Calculated properties

We ran DFT-PBEsol on V₂As in Pmmn and found that its net magnetization is 0.00 μB/atom.
When Sr₂CoB₂O₆ in C2/m is calculated with r2SCAN+U, the net magnetization is 0.00 μB/atom.
We ran r2SCAN+rVV10 on Fe2Se2Cl15 in P-1 and found that its net magnetization is 0.05 μB/atom.
When AgReO4 in I41/a is calculated with DFT-HSE06, the net magnetization is 0.00 μB/atom.
When Li2MgGa in F-43m is calculated with DFT-r2SCAN, the net magnetization is 0.00 μB/atom.
We ran DFT-r2SCAN on Be₅NiCo₂ in P4/mmm (remark: the magnetic order is undecided) and found that its net magnetization is 0.02 μB/atom.
When Rb₂O₃ in I-43d is calculated with DFT-PBE, the net magnetization is 0.20 μB/atom.
We ran DFT-r2SCAN on Tl3TaS4 in R3c and found that its net magnetization is 0.00 μB/atom.
We ran r2SCAN+rVV10 on VFeOF₆ in Cmc2₁ and found that its net magnetization is 0.00 μB/atom.
When OsN₂F₃ in C2/c is calculated with DFT-r2SCAN, the net magnetization is 0.00 μB/atom.
We ran r2SCAN+rVV10 on TlS in Immm and found that its net magnetization is 0.00 μB/atom.
When ReNbO₆ in P-1 is calculated with r2SCAN+rVV10, the net magnetization is 0.00 μB/atom.
When K₂IBr in R-3m is calculated with DFT-PBE, the net magnetization is 0.00 μB/atom.
When SnAgSbTe₃ in Imm2 is calculated with r2SCAN+rVV10, the net magnetization is 0.00 μB/atom.
We ran r2SCAN+U+rVV10 on MoCoBr₆ in P1 (remark: the magnetic order is undecided) and found that its net magnetization is 0.12 μB/atom.
When Al₂Ag₃Te₄I in I-4m2 is calculated with r2SCANh, the net magnetization is 0.00 μB/atom.
We ran r2SCAN+rVV10 on Cu2WO4 in P2/c and found that its net magnetization is 0.00 μB/atom.
When Co₃Cs₂Se₄ in Ibam is calculated with r2SCAN+rVV10, the net magnetization is 0.00 μB/atom.
We ran r2SCAN+rVV10 on Ni₃BiO₆ in Cmcm (remark: the magnetic order is undecided) and found that its net magnetization is 0.30 μB/atom.
We ran r2SCAN+U on CrCaO₃ in Pnma and found that its net magnetization is 0.00 μB/atom.
We ran DFT-r2SCAN on BiCoSm in F-43m (remark: 4f moments left out) and found that its net magnetization is 0.00 μB/atom.
We ran r2SCAN+U on TlCo2Cl6 in P-31m and found that its net magnetization is 0.60 μB/atom.
When β-Ir₂CeSi₂ is calculated with DFT-r2SCAN, the net magnetization is 0.00 μB/atom.
We ran r2SCAN+rVV10 on La₂IBr₂ in C2/m and found that its net magnetization is 0.00 μB/atom.
When AgMn₃C in Pm-3m is calculated with DFT-r2SCAN, the net magnetization is 0.00 μB/atom.
When PbNiTh in F-43m is calculated with DFT-r2SCAN, the net magnetization is 0.00 μB/atom.
We ran r2SCANh on CaBiO3 in R3 and found that its net magnetization is 0.00 μB/atom.
When PbEuCa in Pnma is calculated with DFT-r2SCAN, the net magnetization is 0.00 μB/atom.
When Ba3PBr3 in P21/m is calculated with DFT-r2SCAN, the net magnetization is 0.00 μB/atom.
When InNaSi₂O₆ clinopyroxene is calculated with DFT-r2SCAN, the net magnetization is 0.00 μB/atom.
When FeCdF₅ in Immm is calculated with r2SCAN+U, the net magnetization is 0.00 μB/atom.
When NiGd₂Si₂ in C2/m is calculated with DFT-PBE, the net magnetization is 2.94 μB/atom.